r2SCAN predicts that Mn$_3$Pb (Cmcm) has a heat of formation of 0.1 eV per atom.
r2SCAN+rVV10 gives MgZrSnO4 (Pc) a heat of formation of -2.8 eV per atom.
r2SCAN gives In2Ta2O5 (Pm) a heat of formation of -2.3 eV per atom.
r2SCAN+U+rVV10 predicts that CoWO3(SeO4) (P2_1, No. 4) has a heat of formation of -1.4 eV per atom.
r2SCAN+U predicts that Ni$_2$WO$_6$ (P$\bar{3}$) has a heat of formation of -1.5 eV per atom.
r2SCAN gives Ta$_2$Fe$_3$Ga (R$\bar{3}$m) a heat of formation of -0.2 eV per atom.
r2SCAN+rVV10 gives NbNi2As3 (Pmmn) a heat of formation of -0.4 eV per atom.
PBEsol predicts that LaFeCoP$_2$ (I$\bar{4}$m2) has a heat of formation of -1.1 eV per atom.
r2SCAN gives PtTi$_2$O$_6$ (P2$_1$/c) a heat of formation of -2.4 eV per atom.
r2SCAN predicts that Ba$_3$H$_5$ (P6$_3$/mcm) has a heat of formation of -0.6 eV per atom.
r2SCAN+U predicts that CaLaMgTaO6 (P21) has a heat of formation of -3.5 eV per atom.
r2SCAN gives SrBi$_2$SiO$_6$ (Cmc2$_1$) a heat of formation of -2.3 eV per atom.
r2SCAN predicts that Ca$_2$Ru$_3$Ir$_2$B$_4$ (Fmmm) has a heat of formation of -0.5 eV per atom.
r2SCAN predicts that Ca$_2$CuIn (P2$_1$/m) has a heat of formation of -0.3 eV per atom.
PBEsol predicts that Nb$_2$Mn$_3$Sn (P6$_3$/mmc) has a heat of formation of 0.0 eV per atom.
r2SCAN+U+rVV10 predicts that NiRuCl6 (R3) has a heat of formation of -0.8 eV per atom.